Calculated properties

We ran PET-OMat-S+D3(BJ) (machine-learned potential) on monoclinic MgCd2SeSTe [Cm, monoclinic] ((001) biaxial strain, ε = +1%) and found that its strain energy is 0.904 meV atom⁻¹ and its average in-plane stress (tensile positive) is 0.508 GPa. We ran PET-MAD-S 1.6 (machine-learned potential) on brownmillerite Sr2In2O5 [Ima2] (-0.8% uniaxial strain along [100]) and found that its strain energy is 0.326 meV atom⁻¹ and its tension-positive uniaxial stress is -0.841 GPa. We ran PET-OMat-S (machine-learned potential) on Heusler Co2MnGa [Fm-3m] (+2% biaxial strain in the (111) plane) and found that its strain energy is 11.38 meV atom⁻¹ and its average in-plane stress (tensile positive) is 7.494 GPa. When Sn<sub>2</sub>Ge<sub>3</sub>SeTe<sub>4</sub> [R3m, #160] (biaxially strained by -1.6% in the (11-20) plane) is calculated with r²SCAN+rVV10, the strain energy is 3.824 meV atom⁻¹ and the average in-plane stress (tensile positive) is -1.418 GPa. We ran TM on In<sub>3</sub>GaP<sub>3</sub>As [Pm, #6] (biaxially strained by -0.75% in the (001) plane) and found that its strain energy is 1.133 meV atom⁻¹ and its average in-plane stress (tensile positive) is -0.958 GPa. When cubic double perovskite strontium aluminum niobate (under uniaxial strain of +0.8% in the [110] direction) is calculated with r²SCAN+D3(BJ)-ATM, the strain energy is 0.698 meV atom⁻¹ and the tension-positive uniaxial stress is 2.375 GPa. When InAl2NP2 [I-4m2] (-4.5% uniaxial strain along [001], other dimensions held) is calculated with WC, the strain energy is 12.80 meV atom⁻¹ and the tension-positive uniaxial stress is -5.073 GPa. We ran PET-OMAD-S+D3(BJ) (machine-learned potential) on HgSe [Pnma] (-1.5% biaxial strain in the (100) plane) (remark: doubtful: it relaxed to a cell whose proportions differ from the given one's by over 8%) and found that its strain energy is 2.132 meV atom⁻¹ and its average in-plane stress (tensile positive) is -0.883 GPa.